According to r2SCAN, Ir2VTeSe5 (space group Cm, No. 8) (remark: doubtful: a missing or small moment may come from starting with too little spin, or none) has an E_mix (ref. VIr2Te6 and VIr2Se6, both C2/m) of -9.028 meV per atom.